DFT results

elementary step NH₃* + Cl* ⟶ NH₂* + HCl* on Cl-precovered Mo(110) at 5.3 Cl per nm², 1.12 nm² cell
functional: r²SCAN+rVV10//rev-vdW-DF2
remark: not checked against measurements; the layer rearranges into a higher form than its reference, and a lower one may exist; an adsorbed state may be short-lived
ΔE_rxn (species adsorbed separately): 1.44 eV

180-degree domain wall lying in (010) in ferroelectric Pca21 HfO₂, with the tetragonal pattern kept and the polar layers shifted by half a cell, strained across the polar axis by +3% along a and 0% along b
functional: HSE06 on r²SCAN+rVV10 geometries
remark: not checked against measurements
domain wall formation energy (DWE): 173.6 mJ/m²
energy barrier for collective wall migration by one step (O remains in its cation tetrahedron): 58.7 mJ/m²

CdTe (F-43m), Cl on Te's site at the intrinsic stacking fault on (111), charge +1
functional: r2SCAN
Q_Bader(Cl), site nearest the fault plane: -0.69 e
nearest-neighbor distance of Cl on the site nearest the fault plane: 2.914 Å
chlorine Bader net charge away from the fault (bulk-like site): -0.69 e
Cl nearest-neighbour distance far from the fault plane: 2.901 Å

aqueous cleavage of the Si-N bond of Si(OPO(OH)2)(OH)2-NHSiH3 (a cluster model of nitride in phosphoric acid) by F⁻, 3 further explicit waters, etchant at 1 mol/L, associative path
functional: LC-ωPBE-D3(BJ)/SMD//B3LYP-D4
remark: this method missed its lab check; ωB97M-V's Si-N barriers are far below those from measured etch rates
ΔG‡(25 °C, largest rise from reactants or any earlier minimum): 33.0 kJ/mol
lg(k/s⁻¹) per bond from Eyring theory at 25 °C and c(etchant) = 1 mol/L: 7.0

clean Si(111)-2×2 with adatoms, band of the antisymmetric Si-H stretch of SiH3 bonded to Si (4 modes per cell) at the reacting site after the step Si2H6(g) → SiH3* + SiH3* (at an adatom and the nearest rest atom (bare Si and bare Si)), 1.5 nm² cell
functional: PBEsol
remark: not checked against measurements; the product may have lower forms; rough, from few k-points
total in-plane IR intensity per cell (both components added): 390 km/mol

amorphous InGaZnO₄ generated with a cooling rate of 270 K/ps, O atom (bonded to 2 In and 2 Zn; 3.65 Å from the defect) at interstitial H (charge +1; as a hydroxyl; nearest metals In at 2.7 Å, Zn at 2.8 Å, In at 2.8 Å, In at 3.1 Å and In at 3.1 Å)
functional: LAK on r²SCAN geometries
remark: such values missed their lab check; a learned potential made the glass; includes a lasting rearrangement of the glass; the sign means little, as η is near 1
¹⁷O quadrupolar coupling constant C_Q: 3.33 MHz

amorphous mixed oxide of indium, gallium and zinc in the atomic proportions 4:2:3, O atom (bonded to 1 In, 1 Ga and 1 Zn; 2.50 Å from the defect) at an O vacancy holding one H (charge -1; as H on metal; the missing O was bonded to 2 In and 2 Ga; nearest metals In at 1.5 Å, Zn at 1.7 Å, In at 2.3 Å, Ga at 2.8 Å and Ga at 3.7 Å)
functional: r2SCAN
remark: not checked against measurements; a learned potential made the glass; metals trap two of the electrons, and in HSE06 such forms are almost never as stable as charge +1; without the cell's charged background, about 0.2 eV higher per unit of positive charge; with the core hole its sign may differ
O 1s binding energy shift in the initial-state approximation, relative to the O mean in the pristine film: -0.05 eV
initial-state O 1s core-level binding energy shift relative to the same atom in the defect-free structure: 0.37 eV

atomic Rh adsorbed on Rh(111) precovered with 7.9 O per nm², 1.01 nm² cell
functional: rev-vdW-DF2
remark: this method missed its lab check on clean surfaces; the layer rearranges into a higher form than its reference, and a lower one may exist; the search may have missed a lower arrangement of the layer
ΔE_form vs. Rh(s): 1.67 eV
E_ads − E_ads(clean surface), positive if weaker: 0.13 eV

Al(CH₃)₃Br(ads) → Al(CH₃)₃(ads) + Br(ads) on Al₃Sc(111) with mixed Al/Sc termination
functional: harmonic transition-state theory on rev-vdW-DF2
remark: this method missed its lab check on barriers
log10 of the reverse rate constant in s⁻¹ at 300 °C, per site at unit coverages: 9.0

amorphous SiO2 with 4.1 F per nm², etch step (*O)2SiF2 + CF4(g) → (*O)SiF3 + *OCF3 (CF4 breaking the Si-O back bond), at the Si that starts bonded to F at 1.56, F at 1.58, O at 1.60 and O at 1.61 Å, whose 1.61 Å bond breaks, 1.45 nm² cell
functional: HSE06-D3(BJ)//r²SCAN+rVV10
remark: not checked against measurements; one patch of a glass that a learned potential made; one site of one small amorphous model; the surface is metastable, as it has a lower form
energy change on adsorption of the intact reactant (negative if bound): -0.23 eV
reaction energy from separated reactants to product: 0.22 eV

gas-phase dissociation Ti(NHMe)(OMe)3 → Ti(OMe)3 + NHMe
functional: r²SCAN-D4//ωB97X-D3(BJ)
remark: not checked against measurements
bond dissociation energy at 0 K: 3.21 eV

W(110) (clean surface), surface W atom (bonded to 10 W, and to W of the adsorbate; level with the adsorbate-free surface's top heavy atom) beside reacted WCl5 (split into Cl3W (on W) and 2 × Cl (on W)), coverage 0.88 per nm²
functional: r²SCAN ΔSCF on r²SCAN+rVV10 geometries
remark: its lab check passed, but had no case like this; other products may be lower
W 4f7/2 BE (vs. EF, one-point calibration to experiment): 30.98 eV
W 4f7/2 binding energy shift relative to the substrate peak: -0.41 eV
initial-state contribution to the W 4f7/2 core-level shift relative to the substrate peak: -0.37 eV
final-state (screening) contribution to the W 4f7/2 binding energy shift from the substrate line: -0.04 eV

aqueous reaction of H₃PO₄ with Si(NH₂)₃–NHSiF₃ (a molecular model of silicon nitride) to cleave the Si–N linkage, 3 further explicit waters, etchant at 1 mol/L, associative path
functional: ωB97M-V/C-PCM//B3LYP-D4
remark: this method missed its lab check
relative Gibbs energy of intermediate 3 (adduct, 25 °C, separated reactants = 0): 7.1 kJ/mol
relative Gibbs energy of TS4 (Si-N bond breaking, 25 °C, separated reactants set to zero): 2.7 kJ/mol
relative Gibbs energy of the post-reaction complex (25 °C, separated reactants as zero): -46.9 kJ/mol

vanadium trialuminide (VAl₃) (#139), (213) slab, outer planes as cut: Al/V/Al/Al at depths of 0.0/0.4/0.7/1.1 Å, axes: 3.8 × 3.8 × 8.3 Å
functional: rev-vdW-DF2
remark: not checked against measurements
work function φ: 4.4 eV

zincblende silicon carbide, point defect O_{C}, charge +2, no free-carrier scattering, 1e20 defects/cm³
functional: HSE06 (partly with r²SCAN force constants) + T-matrix and Boltzmann transport
remark: the same calculation in r2SCAN missed its lab check on dopants that give free carriers; the defect's scattering is probably a little low; may not be converged in the phonon mesh
κL (300 K, boundary MFP 20 nm): 33.0 W/(m·K)
κL (300 K, boundary MFP 100 nm): 79.6 W/(m·K)
κL (300 K, boundary MFP 1000 nm): 150 W/(m·K)

[RuF₆]3- (solvent: water), octahedral, doublet
functional: ωB97M-V/SMD//B3LYP-D4 with 12 explicit outer waters
total intrinsic atomic orbital (IAO) charge on the outer waters: -0.76 e

Ru₂Al₃ (#139), disorder due to antisite defects, long-range order parameter 0.00, where 1 is ordered and 0 random
functional: r²SCAN on PBEsol geometries
remark: run without spin, though such a defect may be magnetic; the lattice partly rebuilt itself on relaxing; a cell changed shape, which a film might not allow
N(EF): 0.50 states/(eV atom)
energy per atom relative to the perfect crystal: 0.358 eV per atom

loss of H⁺ from [NbF₅(OH)]⁻ to give [NbOF₅]²⁻ in aqueous solution
functional: PBE0-D3(BJ)/SMD//B3LYP-D4 with no outer waters and a literature proton hydration energy
remark: the same calculation in ωB97M-V/SMD missed its lab check; the method's mean absolute error on like measurements is 4.1 log units
dissociation constant (pKa, 25 °C): 5.6

dissociation of POF₂ into POF and F in the gas phase
functional: ωB97M-V//ωB97X-D3(BJ)
remark: not checked against measurements
bond dissociation energy at 0 K: 3.09 eV

monoclinic ZrO2 (P21/c), interstitial F next to interstitial H, charge 0, C1 symmetry
functional: RPBE at r²SCAN's lattice
remark: the structure may be metastable in r2SCAN
H–O bond length at the defect: 0.976 Å
H...O separation between the hydrogen of the defect and the closest acceptor it points towards: 1.886 Å
d_min(F–Zr) at the defect: 2.149 Å

tantalum phosphide (TaP) (#109), isolated 1.09 nm thick (112) slab, 10 atomic layers, unlike faces with the top one Ta-terminated, 300 K, current along [1-10]
functional: PBEsol on rescaled r²SCAN geometries
remark: not checked against measurements; functionals differ widely on its moments
ballistic electrical conductance per unit transverse length: 3.78 G₀/nm
ballistic conductance per unit cross-sectional area: 0.271 ×10¹⁵ S/m²
ballistic conductance per unit area relative to bulk: 5.00
ratio of electrical conductivity to that of the bulk for a common constant relaxation time: 2.00

wurtzite AlN with Mg on 8.33% of the cation sites and Si on 8.33% of the cation sites, stress-free, one quasi-random Al40Mg4Si4N48 cell
functional: LDA
remark: the same calculation in r2SCAN+rVV10 missed its lab check
kt^2: 8.2 %

cyclo[CH2CH2CH2CHCHCH] adsorbed on Si-terminated Mo5Si3(110)
functional: rev-vdW-DF2
remark: this method missed its lab check
E_f (vs. CH₄(g), H₂(g)): 4.51 eV

the reaction C2H6* → 2 CH3* on Al/Ir-terminated IrAl(110)
functional: harmonic transition-state theory on RPBE//rev-vdW-DF2
remark: the reactant is unbound in this method, so this means little
log10(kf/s⁻¹) at 200 °C: -21.9
log10(kf/s⁻¹) at 300 °C: -16.2
log10(kf/s⁻¹) at 400 °C: -12.1